Formula	Symmetry	System	Method	Remark	Valence band maximum below the vacuum level [eV]
ordered Mg$_{0.2}$Hg$_{0.8}$Se	#119	(1 0 0) facet, 4.3 Å thin film	PBEsol	-	5.48
In3 N1 P2	#36	(1 1 0) facet, 11.5 Å thin film	r²SCAN+D3(BJ)+SOC	-	5.40
As1 P1	#10	sheet, 1 layer thick	PBEsol+D3(BJ)	-	5.80
Ga2SSeTe	Cm	(010) surface, 9.7 Å film	HSE06	-	6.06
O4 Pt1 Sn1	#65	(0 1 0) facet, 13.2 Å thin film	HSE06	-	7.03
Cl5 Cs2 Ni1	#107	(1 0 0) facet, 10.8 Å thin film	HISS	-	7.96
As2 In5 N2 Sb1	#160	(11$\bar{2}$0) facet, 8.0 Å thin film	PBEsol	-	4.61
Cu1 O1 S1 Sc1	#129	(1 0 1) facet, 13.2 Å thin film	HLE17	doubtful: the cells may differ in a second way, such as a distortion that only some of them made, so their differences needn't come from the stated change	5.93
ordered GaP$_{0.6}$As$_{0.4}$	#44	(1 0 0) facet, 7.8 Å thin film	r2SCAN	-	5.44
As1 Ca1 Cu1	#189	(10$\bar{1}$0) facet, 11.7 Å thin film	HSE06	-	2.61
C3 Co1 N3 Sr3	#176	(0001) facet, 10.7 Å thin film	N12-SX	-	2.16
Sc6AlN7	C2/m	(001) surface, 13.8 Å film	r²SCAN+D3(BJ)	-	3.76
Cr1 S2	#160	sheet, 1 layer thick	rVV10	-	6.02
MgCdTe2	Pmc21	(110) surface, 7.9 Å film	r²SCAN+D4	-	5.82
Cl5 Cs2 Ir1 O1	#63	(0 0 1) facet, 8.6 Å thin film	PBEsol	-	6.10
S6 Sn1 Ti1 Zr1	-	sheet	HISS	-	7.42
F6 Ru1 Tl1	#166	(11$\bar{2}$0) facet, 11.6 Å thin film	HISS	-	10.10
Hf3 Se8 Sn1	#10	sheet, 1 layer thick	HSE06+D3	-	6.31
Hf3S5Te	P31m	sheet, 4 layers	rVV10	doubtful	5.77
ordered MgSe$_{0.5}$Te$_{0.5}$	#166	(11$\bar{2}$0) facet, 8.0 Å thin film	SCAN	-	5.21
ordered MgS$_{0.5}$Se$_{0.5}$	#59	(0 1 0) facet, 10.6 Å thin film	optB86b-vdW	-	5.20
ordered In$_{0.2}$Al$_{0.8}$N	#82	(1 0 0) facet, 3.5 Å thin film	PBEsol+D3	-	5.75
Cl4 Cu1 Li3	#160	(11$\bar{2}$0) facet, 5.7 Å thin film	r2SCAN	-	5.28
Ga2 In1 P3	#12	(1 0 0) facet, 11.9 Å thin film	LDA	-	4.74